Simulation summary

| Crystal | Case | Method | Remark | Result |
|---|---|---|---|---|
| amorphous La₂Si₂O₇ network | reaction La-O + CH3OH → La-OCH3 + H-O of one molecule with one La-O bond, typical La–O bond of 2.64 Å, with 8 O around the attacked La and 1 Si plus 3 La on the leaving O, at angles of 94°, 98° and 113° to the bond, reactant complex | r2SCAN+rVV10 | a learned potential made the glass; other bonds change too | La(attacked)–O(leaving) distance 2.68 angstrom; internuclear distance r between the attacked lanthanum and the oxygen of the attacking molecule 2.50 angstrom; distance d(O–H) between the molecule's O and the H being transferred 1.02 angstrom; separation between the departing oxygen and the hydrogen being transferred 3.94 angstrom |
| amorphous La₂O₃ network | reaction La-O + H2 → La-H + H-O of one molecule with one La-O bond, at one 2.39 Å bond picked for a low transition state and for a low product, with the attacked La bonded to 6 O, and the leaving O to 3 La at angles of 105° and 106° to the bond, in the product | r2SCAN+rVV10 | a learned potential made the glass; other bonds change too; the attacked bond doesn't fully break | La(attacked)–O(leaving) distance 2.63 angstrom; distance between the attacked La and the attacking H of the molecule 2.62 angstrom; interatomic distance between the reacting molecule's attacking H and the migrating H 2.63 angstrom; separation between the departing oxygen and the hydrogen being transferred 0.99 angstrom |